Computed values

With vdW-DF-cx, we obtain for P_Al[0] (site 4 of 5) in InAl₅P₃Sb₃ in #156 (48-atom cell, from the pure elements) (remark: doubtful: it includes the strain energy of another functional's geometry) a formation energy of 1.76 eV. Calculations on the (100) facet of MnFe₇ in #139 (9.9 Å film) with PBEsol yield a surface energy of 2.99 J/m2. Calculations on a (010) surface slab of MoRuNi (about 8 Å thick (on the ordered crystal's own axes), with Ir for the outermost Ni) with r2SCAN yield a density of states within about 0.2 eV of the Fermi level of 1.034 states/eV per atom. Calculations on the (100) facet of V₂Pd₃ in #63 (13.5 Å film) with PBEsol yield a surface energy of 2.21 J/m2. Calculations on Al₂Si₂S₅O in #8 with Hartree-Fock yield a shear modulus (Hill average) of 55.27 GPa, a Young's modulus (Hill average) of 138.0 GPa, a highest zone-centre vibration of the computed cell of 795.0 cm⁻¹, an energy of mixing from AlSiO3 and AlSiS3 in the P-31m structure of 104.4 meV/atom, a Poisson's ratio (Hill average) of 0.248 and a longitudinal speed of sound in a polycrystal of 7.939 km/s. With PET-MAD-S 1.6 (machine-learned potential), we obtain for LiMg₃Rh₄Zn₄ in #8 a transverse speed of sound in a polycrystal of 2.630 km/s and an elastic Debye temperature of 361.2 K. Calculations on Au_Mn in Heusler Co₂MnGa in #225 (1 in 8) with r2SCAN yield a lattice constant a of 5.722 Å, a mean distance from the doped site to its 8 nearest neighbours of 2.504 Å and a change in volume per atom of 2.368 %. Calculations on kieserite-type H₂MnSeO₅ with r²SCAN+rVV10 (remark: not the ground state) yield a largest spin moment on one atom of 4.361 μB. Calculations on Si₃CGe₂ in #156 with r2SCAN yield a density of states within about 0.4 eV of the Fermi level of 0.100 states/eV per atom. With HSE06, we obtain for the (010) facet of Cs₂TlSb in #11 (4.7 Å film) a mean distance to the nearest neighbour of 3.269 Å, a distance between the film's outermost nuclei of 3.802 Å and a shortest distance between two atoms of 2.744 Å. With HSE06, we obtain for Snᵢ[0] in Pt₉Sn₂Sb in #123 (24-atom cell, from the pure elements) (remark: doubtful: it includes the strain energy of another functional's geometry) a formation energy of 7.83 eV. With AM05, we obtain for Ca₃Zr₃Te₃S₂O₁₆ in #1 (far pair) a calculated widest gap near the Fermi level of 1.902 eV and a calculated gap between filled and empty levels of 1.902 eV.